First-principles data

When MnPd₅Au₂ (space group P4/mmm, tetragonal) is calculated with r2SCAN meta-GGA, the formation energy is -0.2 eV per atom.

We ran r2SCAN+rVV10 on K₂CuHgI₅ (space group Cc, monoclinic) and found that its formation energy is -0.9 eV per atom.

When NaNi₂O₄ (space group P2₁/m, monoclinic) is calculated with r2SCAN+U, the formation energy is -1.2 eV per atom.

We ran r2SCAN+U on FeAlIrO6 (space group P312) and found that its formation energy is -1.7 eV per atom.

When KAs2Te (space group Pnma) is calculated with r2SCAN+rVV10, the formation energy is -0.5 eV per atom.

When NaMnAs (space group P4/nmm, tetragonal) is calculated with r2SCAN+rVV10, the formation energy is -0.7 eV per atom.

We ran r2SCAN meta-GGA on MnFeIr (space group I4mm, tetragonal) and found that its formation energy is -0.2 eV per atom.

We ran r2SCAN meta-GGA on Ba₂CaWH₆ (space group Fm3̄m, cubic) and found that its formation energy is -0.3 eV per atom.

We ran r2SCAN meta-GGA on BaNi2F6 (space group Fm-3m) and found that its formation energy is -2.9 eV per atom.

We ran r2SCAN meta-GGA on K₅AuO₂I₂ (space group Pbam, orthorhombic) and found that its formation energy is -1.4 eV per atom.

When OsO₂F (space group C2, monoclinic) is calculated with r2SCAN+rVV10, the formation energy is -1.4 eV per atom.

We ran r2SCAN meta-GGA on La₂Hf₂N₇ (space group C2/m, monoclinic) and found that its formation energy is -1.1 eV per atom.

We ran r2SCAN meta-GGA on Fe₃NbN₄ (space group Pm3̄m, cubic) and found that its formation energy is -0.3 eV per atom.

When ordered Sr₀.₅Ca₀.₅MnO₂ (space group R3̄m, rhombohedral) is calculated with r2SCAN+U, the formation energy is -2.5 eV per atom.

When Cu2ZnGeS4 (space group P-42m) is calculated with r2SCAN meta-GGA, the formation energy is -0.2 eV per atom.

We ran r2SCAN meta-GGA on RuBe (space group P63/mmc) and found that its formation energy is -0.2 eV per atom.